Computed values

Q: What does r²SCAN give for a pair made of F on the O site and Nb on the Zr site (F_O–Nb_Zr) in monoclinic zirconium(IV) oxide (most stable configuration of each charge state) (remark: the pair may not be bound; its two charges lie on unlike sites or axes; not checked against measurements)?
A: The (+2/+1) double donor level above the valence band is 2.93 eV, the pressure coefficient of the (+2/+1) charge transition level with respect to the valence band edge is 14 meV/GPa and the pressure coefficient of the (+2/+1) transition level relative to the conduction band, as depth below the CBM is -13 meV/GPa.

Q: What does r²SCAN give for vacancy-mediated Al self-diffusion in aluminium (Al) (Fm3̄m) (self-diffusion)?
A: The diffusion activation energy at the equilibrium vacancy concentration is 1.51 eV.

Q: What does r2SCAN molecular dynamics give for the recoil ejection of F from the surface of fluorinated wurtzite ZnO(0001), with 5.6 bridging F per nm² (kick along the outward normal to the F atom, which has 3 F-Zn bonds to the surface and lies 0.01 Å below the highest atom, 1.08 nm² cell at 0 K, one trajectory after a recoil of 5.553 eV) (remark: the fragment may still share charge with the slab where its flight was stopped)?
A: The maximum restoring force F_max on F is 2.36 eV/Å, the outward z-displacement of F at max. force is 0.89 Å, the angle between the flight direction and the surface normal as the F comes clear is 2 degrees, the tangential kinetic energy of the fluorine atom as it breaks free of the surface is 0.00 eV, the kinetic energy of the substrate when F clears the surface is 0.24 eV and the displacement of the most displaced slab atom as the fluorine atom clears the surface is 0.22 Å.

Q: What does RPBE at r2SCAN's lattice give for a pair made of Li on the Ga site and N on the O site (Li_Ga–N_O) in monoclinic gallium sesquioxide (charge +1, at a 3-fold site of O and a 4-fold site of Ga, C1 symmetry, local vibrational mode: the only one, mainly a stretch of O-N) (remark: its lab check passed, but had no case like this)?
A: The harmonic vibrational frequency is 1282 cm^-1.

Q: What does PBEsol give for layered hexagonal phase of GaN with a gadolinium cation fraction of 33.3%, constrained to stay flat (epitaxially strained to the (0001) plane of the wurtzite phase at +1% biaxial strain, single Ga₃₂Gd₁₆N₄₈ SQS) (remark: not checked against measurements)?
A: The cell parameter a is 3.439 Å and the lattice constant c is 5.161 Å.

Q: What does r2SCAN on HSE06 geometries give for Cl on O's site in cubic Y2O3 (Ia-3) (charge -1, spin 1, about C1 symmetry, nucleus: Y with 6 O at 2.23 to 2.36 Å, 5.45 Å from the atom with the most spin)?
A: The integrated spin magnetization in the atom's Voronoi volume is 0.116 electrons.

Q: What does r2SCAN+rVV10 give for non-polar orthorhombic HfO₂ (space group Pbcn) co-doped with 6.25 cat.% Al and 6.25 cat.% Nb (0% biaxial strain relative to the polar phase's (001) plane, lowest-energy orientation for this phase, one Hf₂₈Al₂Nb₂O₆₄ SQS cell) (remark: not checked against measurements)?
A: The shortest pseudocubic lattice parameter is 4.979 Å, the intermediate pseudocubic lattice constant is 5.235 Å and the longest pseudocubic lattice constant is 5.569 Å.

Task: estimate the r2SCAN+rVV10 result for the etch step (*Ge)(*GeH)2GeCl + HF(g) → (*Ge)(*GeH)GeClF + *GeH2 (HF breaking the Ge-Ge chain bond) on (110)-oriented germanium in which every top surface atom carries one H atom (cell area 1.36 nm²) (remark: its k-points omit Γ, so the gap may be too wide).
Answer: highest occupied orbital energy of the initial slab on the absolute vacuum scale -5.20 eV and lowest unoccupied level of the slab relative to the vacuum level before reaction -3.08 eV

Q: What does harmonic transition-state theory on rev-vdW-DF2 give for the reaction Rh(acac)(cod)* → Rh(cod)* + acac* on Rh(211) precovered with 5.6 CH3 per nm² (1.78 nm² cell, acac: acetylacetonate, cod: 1,5-cyclooctadiene) (remark: this method missed its lab check on clean surfaces' barriers; the barrier may be too high, as the path starts above the reactants' lowest state; DFT didn't follow the whole path; may be too fast, as any rise to the separated fragments isn't counted)?
A: The log10 of the forward rate coefficient in s⁻¹ at 200 °C is 10.0, the log10 of the forward rate coefficient in s⁻¹ at 300 °C is 10.7, the log10 of the forward rate coefficient in s⁻¹ at 400 °C is 11.1 and the log10 of the reactive sticking coefficient at 300 °C, neglecting site blocking by the layer is -0.6.

Q: What does r2SCAN + Kubo-Greenwood on PBEsol geometries give for randomly distributed Ge_Ir substitutional defects in iridium (Ir) (Fm3̄m) (c = 12.0/100 per lattice site, no phonons, direction-averaged)?
A: The ρ0 is 57.7 μΩ-cm and the residual resistivity per unit defect concentration is 4.8 μΩ cm per % of sites.

Task: estimate the r2SCAN+rVV10 result for SiHMe3 adsorbed on bare In0.5Ga0.5As(110) (associative (non-dissociative) adsorption at 0.69 nm⁻²) (remark: the alloy is an ordered stand-in).
Answer: net atoms-in-molecules (Bader) charge on the adsorbate 0.03 e and vacuum level shift upon adsorption -0.52 eV

Task: estimate the r²SCAN result for an O atom (bonded to 1 In and 2 Ga at 1.85 to 2.22 Å) in amorphous In-Ga-Zn oxide (In:Ga:Zn = 1:2:1) (defect-free, quenched sample 7) (remark: such values missed their lab check; a learned potential made the glass).
Answer: ¹⁷O quadrupole coupling C_Q (eQV_zz/h) 5.61 MHz and ηQ 0.54

Q: What does HSE06 give for diffusion of the O self-interstitial along the (001) twin boundary in monoclinic HfO2 (charge -2) (remark: the same calculation in r2SCAN missed its lab check; no finite-size charge correction)?
A: The Em along [100] is 1.09 eV, the Em along [010] is 1.09 eV and the lowest activation energy for migration along the boundary minus that in the bulk is 0.85 eV.

Q: What does harmonic transition-state theory on rev-vdW-DF2 give for the reaction Ru(Me-amd)2(CO)2* → Ru(CH3NC(CH3)NCH2)(Me-amd)(CO)2* + H* on Ru(0001) precovered with 23.9 B per nm² (1.59 nm² cell, Me-amd: N,N'-dimethylacetamidinate) (remark: this method missed its lab check on clean surfaces' barriers; the saddle has no imaginary mode on a rigid slab; the surface itself rearranges; the search may have missed a lower arrangement of the layer; may be too fast, as any rise to the separated fragments isn't counted)?
A: The log10 of the reaction probability per incident gas molecule at 300 °C is 0.0.

Task: estimate the r²SCAN result for He hopping between interstitial positions in dinickel silicide (Ni₂Si) (Pnma) (highest TS for [010] diffusion, He coordination: 3 Ni + 1 Si) (remark: rough, from a coarse k-mesh).
Answer: defect relaxation volume 9.7 Å3

Q: What does HSE06 give for oxygen vacancy near the interface of (110)-oriented GaAs with HfO₂ (3.2 Å into amorphous HfO₂ from interface 1, the upper GaAs(110) face against HfO₂, site bonded to 4 Hf) (remark: one site in one model; a lower structure may be missing; this method missed its lab check)?
A: The effective correlation energy U_eff at charge state +1 is 0.08 eV.

Task: estimate the HSE06 result for vanadium on the Si site in 4H-carborundum (4H polytype, charge -1, spin 1, on the quasi-cubic site of Si, about C3v symmetry, nucleus: C with 4 Si at 1.90 to 1.91 Å, 3.06 Å from the atom with the most spin).
Answer: smallest-magnitude principal component of the carbon-13 HFC tensor 0.63 MHz, principal ¹³C hyperfine coupling constant of intermediate magnitude -1.40 MHz, ¹³C hyperfine tensor eigenvalue with the largest absolute value -1.40 MHz and core-polarization contribution to the ¹³C isotropic hyperfine coupling constant 0.17 MHz

Q: What does r2SCAN+rVV10 give for the band of the symmetric Sn-N stretch of N bonded to two C and Sn (mixed with the skeletal bend at N bonded to two C and Sn; one mode per cell) at the reacting site after the step O-SiMe3* + Sn(NMe2)4 → O-Sn(NMe2)3* + SiMe3(NMe2) (earlier: SiMe3(NMe2) binds at O-H and loses NMe2 as HNMe2) on hydroxylated (101) face of α-cristobalite SiO₂ with 4.9 OH nm⁻² present as single silanols (1.6 nm² surface cell) (remark: such values missed their lab check in r2SCAN+rVV10; the product may have lower forms)?
A: The harmonic frequency is 501 cm^-1 and the harmonic vibrational frequency upon H-to-D isotopic substitution is 445 cm^-1.

Q: What does HSE06 give for O vacancy in the vicinity of the a-SiO₂/a-La₂O₃ interface (site in the amorphous La₂O₃ film, 0.8 Å off interface 2, bonds to 3 lanthanum and 1 silicon) (remark: one site in one model; the defect moves or rebonds away from this site; a nearby site is lower; a lower state of another sort isn't counted; not converged with the cell's size; a lower structure may be missing; this method missed its lab check; includes rebonding)?
A: The energy of the vertical +2 → +1 charge transition level measured from the valence band edge of amorphous La₂O₃ is 4.73 eV, the energy of the vertical +1 → +2 charge transition level measured from the valence band edge of amorphous La₂O₃ is 2.37 eV and the offset ΔQ of the potential energy minima in the configuration coordinate diagram, +2/+1 is 22.8 amu^½ Å.

Q: What does RPBE give for a regular Si-O bond near the interface of an orthorhombic Hf₀.₅Zr₀.₅O₂(100) film on amorphous SiO₂ (0.6 Å into the amorphous SiO2 from interface 1, total charge 0, reaction: Si-O + HCl → Si-Cl + H-O) (remark: one path at one site in one model; not checked against measurements)?
A: The energy of the initial state with respect to the neutral site plus free HCl is 0.39 eV, the energy at the top of the minimum-energy path relative to the unreacted neutral site and isolated HCl is 3.32 eV and the formation energy of the final state from the neutral site and gas-phase HCl is 1.56 eV.

Q: What does RPBE//r2SCAN+rVV10 give for the reaction C2H5* → H* + C2H4(g) (β-hydride elimination; the group's β H atom goes to the C atom that bore the alkyl) at the two atoms of one dimer (C-C2H5 and C-H) on otherwise H-passivated diamond(001)-2×1 (1.01 nm² supercell) (remark: not checked against measurements)?
A: The energy of reaction to the separated products is 0.18 eV.

Task: estimate the HSE06 on r2SCAN geometries result for the recoil ejection of In from the surface of adsorbate-free InP(110) (kicked atom In (3 In-P bonds to the surface, height 0.64 Å below the highest atom), launched at 25° to the outward surface normal, azimuth random among open directions, cell area 1.47 nm², 0 K) (remark: not checked against measurements).
Answer: E_removal (neutral In to infinite separation, unrelaxed) 5.95 eV

Task: estimate the optB88-vdW//rev-vdW-DF2 result for the reaction SiFI2* → SiI2* + F* on Si-terminated ZrSi2(021) (axes c < a < b) (remark: not checked against measurements).
Answer: surface reaction energy ΔE, each adsorbate in its own cell -0.21 eV

Q: What does transition-state theory with Eckart tunneling on PBE0-D3(BJ)//ωB97X-D3(BJ) give for the gas-phase protolysis SiClI3 + HI → SiI4 + HCl (remark: the same calculation in ωB97M-V missed its lab check on rates)?
A: The log10 of the high-pressure-limit rate constant (cm³ molecule⁻¹ s⁻¹) at 100 °C is -35.4, the log10 of the high-pressure-limit rate constant (cm³ molecule⁻¹ s⁻¹) at 200 °C is -30.8, the log10 of the high-pressure-limit rate constant (cm³ molecule⁻¹ s⁻¹) at 300 °C is -27.7 and the log10 of the high-pressure-limit rate constant (cm³ molecule⁻¹ s⁻¹) at 400 °C is -25.6.

Task: estimate the G0W0@ωB97X-D3(BJ)//ωB97X-D3(BJ) result for gaseous LaH2(NH2) (name: amidodihydridolanthanum) (remark: not checked against measurements).
Answer: IE of occupied level 7, numbered from the top with degenerate levels merged 25.7 eV and IE of occupied level 8, numbered from the top with degenerate levels merged 26.6 eV

Task: estimate the transition-state theory with Eckart tunneling on PW6B95-D3(BJ)//ωB97X-D3(BJ) result for the gas-phase proton-transfer reaction RhF₅I + HI → RhF₄I₂ + HF (remark: the same calculation in ωB97M-V missed its lab check on rates; in ωB97M-V at 300 °C it's limited by collisions, so only an upper bound; spin-contaminated; a ground state's spin is unsure; needs a change of spin, so may be far slower; a far lower saddle may exist; overstated, as the saddle lies below the reactants; a path in another spin may be far faster).
Answer: log₁₀ of the high-pressure limiting rate coefficient in cm³ molecule⁻¹ s⁻¹ for the quartet channel at 100 °C -9.6, log₁₀ of the high-pressure limiting rate coefficient in cm³ molecule⁻¹ s⁻¹ for the quartet channel at 200 °C -9.6, log₁₀ of the high-pressure limiting rate coefficient in cm³ molecule⁻¹ s⁻¹ for the quartet channel at 300 °C -9.5 and log₁₀ of the high-pressure limiting rate coefficient in cm³ molecule⁻¹ s⁻¹ for the quartet channel at 400 °C -9.5

Q: What does harmonic transition-state theory on rev-vdW-DF2 give for the reaction Ti(CH3)2Cp2* → Ti(cyclo[CCHCHCHCH])(CH3)2(Cp)* + H* on Si/Ti-terminated Ti5Si3(0001) (remark: this method missed its lab check on barriers; the program warned about an electronic state; the barrier may be too low, as DFT didn't follow the whole path)?
A: The log10 of the forward rate coefficient in s⁻¹ at 200 °C is 8.7, the log10 of the forward rate coefficient in s⁻¹ at 300 °C is 9.4, the log10 of the forward rate coefficient in s⁻¹ at 400 °C is 9.9 and the log10 of the reaction probability per incident gas molecule at 300 °C is 0.0.

Task: estimate the r2SCAN+rVV10 result for the reaction CBr4(g) → CBr3* + Br* (dissociative adsorption; CBr3 goes to the In atom and Br to the N atom) at two bonded surface atoms (bare In and bare N) on clean InN(101̄0) surface (1.61 nm² supercell) (remark: this method missed its lab check on barriers).
Answer: ΔE‡ (from the adsorbed state) 0.58 eV, ETS relative to separated reactants -0.71 eV and reverse reaction barrier 1.33 eV

Q: What does r2SCAN on r2SCAN+rVV10 geometries give for an O atom (bonded to Mo) of intact adsorbed MoO2Cl2 on hydroxyl-covered hexagonal La₂O₃(0001) bearing 10.0 OH groups per square nanometer (coverage 0.83 × 10¹⁴ cm⁻²) (remark: one of several forms of this termination; the surface is metastable, as it has a lower form; partly dissociated, with a bond stretched by over 18%; a bond of the surface opens; a little less sure, as it converged slowly)?
A: The q_Bader(O) with the core hole (hole charge included) is -0.57 e and the increase in the adsorbate's Bader electron population with the core hole (an overestimate of the charge transfer) is 0.34.

Task: estimate the r²SCAN result for the 11 non-hydroxyl O atoms (those within 4 Å of the defect) at interstitial H (charge +1; as a hydroxyl; nearest metals In at 2.6 Å, In at 2.7 Å, In at 2.7 Å, Zn at 2.9 Å and Ga at 2.9 Å) in amorphous In-Ga-Zn-O (In:Ga:Zn = 5:1:6) (remark: not checked against measurements; a learned potential made the glass; includes a lasting rearrangement of the glass; without the cell's charged background, about 0.2 eV higher per unit of positive charge).
Answer: mean initial-state ΔEB(O 1s) relative to the same atoms with no defect 0.09 eV

Q: What does r2SCAN+rVV10 give for a ferroelectric Pca2_1 Hf₀.₅Zr₀.₅O₂(001) film sandwiched between Mo(110) electrodes under short-circuit conditions (thickness 8 cation planes, ordered alloy, bcc Mo electrodes strained onto the film, abrupt single-domain, P with respect to cubic fluorite, top interface with its first electrode layer replaced by Ta) (remark: not checked against measurements)?
A: The ΦBn(P↑) − ΦBn(P↓), averaged over both interfaces is -0.01 eV, the energy per unit area for upward polarization relative to downward is 0.36 J/m² and the VTE at which both polarities are equally favorable in energy (first-order estimate) is -0.33 V.

Task: estimate the r²SCAN result for S on the O site (S_O) in ordered Hf₀.₅Zr₀.₅O₂ (Pc) (O site, 2 Hf + 1 Zr neighbours at a mean 2.11 Å, net moment 1 μB at charge +3 and 0 μB at charge +2, metastable form at charge +3) (remark: one charge is never the lowest (negative U); one charge would lose its carrier to a band; from an extrapolated curve; such barriers missed their lab check, and real ones can be far lower).
Answer: classical thermal barrier for electron capture from the 1D configuration-coordinate model, starting charge state +3 2.10 eV